Computed values

Compound	Symmetry	Case	Functional	Remark	Result
(001) AlIn2Sb3 surface	Pmmn, no. 59	10.5 Å film	DFT (r2SCAN)	-	D(E) averaged from about 0.2 eV below to about 0.2 eV above EF 0.347 states/eV per atom
(100) SnCu2Au2Sb surface	I4mm, no. 107	8.3 Å film	DFT (r2SCAN)	doubtful	D(E) averaged from about 0.2 eV below to about 0.2 eV above EF 0.338 states/eV per atom
(101) AlRu3Ta2 surface	P4/mmm, no. 123	8.8 Å film	hybrid DFT (HSE06)	-	D(E) averaged from about 0.2 eV below to about 0.2 eV above EF 0.358 states/eV per atom
La3In2Ga	P-3m1	(10-10) surface, 18.8 Å film	r2SCAN+SOC	-	D(E) averaged from about 0.2 eV below to about 0.2 eV above EF 0.543 states/eV per atom
(110) Zn2La3 surface	I4/mmm, no. 139	7.9 Å film	DFT (r2SCAN)	doubtful	D(E) averaged from about 0.2 eV below to about 0.2 eV above EF 0.824 states/eV per atom
MnNbO4	I-4m2	-	DFT (PBEsol)	-	D(E) averaged from about 0.2 eV below to about 0.2 eV above EF 0.228 states/eV per atom; spin polarization near EF 74.00 %; arithmetic mean of the Voigt and Reuss shear moduli 51.26 GPa; VRH-averaged elastic modulus E 138.8 GPa; elastic stiffness c11 332.7 GPa; elastic stiffness c12 107.0 GPa
(11-20) In6MgCa2 surface	P-3m1, no. 164	9.6 Å film	rev-vdW-DF2	-	D(E) averaged from about 0.2 eV below to about 0.2 eV above EF 0.579 states/eV per atom
Y2Cu2O5	C2/m	(100) surface, 5.7 Å film	r2SCAN+D3(BJ)	-	D(E) averaged from about 0.2 eV below to about 0.2 eV above EF 0.295 states/eV per atom
(11-20) InCu2Ba surface	R-3m, no. 166	6.7 Å film	DFT (PBEsol)	-	D(E) averaged from about 0.2 eV below to about 0.2 eV above EF 0.796 states/eV per atom
(010) dinickel silicide surface	Pmmn, no. 59	5.6 Å film	r2SCAN+rVV10	-	D(E) averaged from about 0.2 eV below to about 0.2 eV above EF 0.644 states/eV per atom
HfTiN2	I41/amd	(001) surface, 4.4 Å film	DFT-LDA	-	D(E) averaged from about 0.2 eV below to about 0.2 eV above EF 0.493 states/eV per atom
Ti4Al3	P63/m	(0001) surface, 11.2 Å film	DFT-LDA	-	D(E) averaged from about 0.2 eV below to about 0.2 eV above EF 1.056 states/eV per atom
Ni2Co	Immm, no. 71	-	HISS	-	D(E) averaged from about 0.2 eV below to about 0.2 eV above EF 0.305 states/eV per atom; spin polarization near EF -38.26 %; highest spin moment of any atom 2.208 μ_B
(0001) manganese surface	P63/mmc, no. 194	15.9 Å film	DFT (PBEsol)	-	D(E) averaged from about 0.2 eV below to about 0.2 eV above EF 1.234 states/eV per atom
BaPdGe3	I4mm	-	DFT (r2SCAN)	-	D(E) averaged from about 0.2 eV below to about 0.2 eV above EF 0.366 states/eV per atom
Pd2MgSb	Fm-3m, no. 225	-	MGGAC	-	D(E) averaged from about 0.2 eV below to about 0.2 eV above EF 0.302 states/eV per atom; average Fermi velocity 8.589 10⁵ m/s
PdYBC	-	(100) slab, about 9 Å thick (on the ordered crystal's own axes), with Pt for the outermost Pd	AM05	-	D(E) averaged from about 0.2 eV below to about 0.2 eV above EF 0.250 states/eV per atom
Au3Zr2Mg	P4/mmm, no. 123	-	DFT-LDA	-	D(E) averaged from about 0.2 eV below to about 0.2 eV above EF 0.764 states/eV per atom
rhombohedral dysprosium oxyfluoride	-	-	PBEsol+SOC	-	D(E) averaged from about 0.2 eV below to about 0.2 eV above EF 2.339 states/eV per atom; highest spin moment of any atom 4.754 μ_B; maximum absolute m_orb over all atomic sites 2.636 μ_B
(010) Y2Fe2CSn2 surface	C2/m, no. 12	6.1 Å film	DFT (PBEsol)	-	D(E) averaged from about 0.2 eV below to about 0.2 eV above EF 0.881 states/eV per atom; spin polarization near EF 1.74 %; highest spin moment of any atom 1.439 μ_B
(100) AuPt surface	Cmmm, no. 65	9.7 Å film	DFT (PBEsol)	doubtful	D(E) averaged from about 0.2 eV below to about 0.2 eV above EF 0.770 states/eV per atom
(11-20) InCuAgAu surface	P3m1, no. 156	4.5 Å film	DFT (r2SCAN)	doubtful	D(E) averaged from about 0.2 eV below to about 0.2 eV above EF 0.366 states/eV per atom
(0001) Ga4Ir2Sc surface	R-3m, no. 166	13.8 Å film	DFT (PBEsol)	-	D(E) averaged from about 0.2 eV below to about 0.2 eV above EF 0.532 states/eV per atom
(001) V2Ti2HfN5 surface	I4/mmm, no. 139	10.6 Å film	optPBE-vdW	-	D(E) averaged from about 0.2 eV below to about 0.2 eV above EF 0.654 states/eV per atom